Calculations on Mo(CO)6 adsorbed on a full inhibitor layer of ethanethiol (bound by EtSH + OH* → C2H5S* + H2O; 4.5 per nm²) on amorphous Al2O3 film surface with an areal OH density of 7.2/nm² (slab cell with a surface area of 1.11 nm²) with transition-state theory on optB88-vdW//r2SCAN+rVV10 (remark: not checked against measurements; one patch of a glass that a learned potential made; the slab has a lower form; with estimated vibrations) yield an Arrhenius E_des for intact molecular desorption at 250 °C of 0.49 eV, a log10(k_des/s⁻¹) for molecular desorption at 150 °C of 10.6, a log10(k_des/s⁻¹) for molecular desorption at 250 °C of 11.7 and a log10(k_des/s⁻¹) for molecular desorption at 350 °C of 12.4.

Calculations on butylsilane adsorbed on bare Cu(111) (0.88 nm² cell) with transition-state theory on r2SCAN+rVV10 yield an Arrhenius E_des for intact molecular desorption at 250 °C of 0.99 eV, a log10 of the desorption prefactor of the molecularly adsorbed species in s⁻¹ at 250 °C of 18.0, a log10(k_des/s⁻¹) for molecular desorption at 150 °C of 6.2, a log10(k_des/s⁻¹) for molecular desorption at 250 °C of 8.5, a log10(k_des/s⁻¹) for molecular desorption at 350 °C of 10.0 and a log10(k_des/s⁻¹) for molecular desorption at 450 °C of 11.0.

With transition-state theory on ωB97M-V//r2SCAN+rVV10, we obtain for (dimethylamino)trimethylsilane adsorbed on amorphous TiO2 film surface with an areal OH density of 4.1/nm² (slab cell with a surface area of 1.46 nm²) (remark: not checked against measurements; one patch of a glass that a learned potential made) an Arrhenius E_des for intact molecular desorption at 250 °C of 1.15 eV, a log10(k_des/s⁻¹) for molecular desorption at 150 °C of 5.4, a log10(k_des/s⁻¹) for molecular desorption at 250 °C of 8.1, a log10(k_des/s⁻¹) for molecular desorption at 350 °C of 9.8 and a log10(k_des/s⁻¹) for molecular desorption at 450 °C of 11.1.

With transition-state theory on optB88-vdW//r2SCAN+rVV10, we obtain for dicarbonyl(cyclopentadienyl)cobalt adsorbed on clean Ru(0001) (slab cell with a surface area of 1.01 nm²) (remark: not checked against measurements) an Arrhenius E_des for intact molecular desorption at 250 °C of 3.12 eV, a log10(k_des/s⁻¹) for molecular desorption at 150 °C of -17.7, a log10(k_des/s⁻¹) for molecular desorption at 250 °C of -10.6, a log10(k_des/s⁻¹) for molecular desorption at 350 °C of -5.8 and a log10(k_des/s⁻¹) for molecular desorption at 450 °C of -2.4.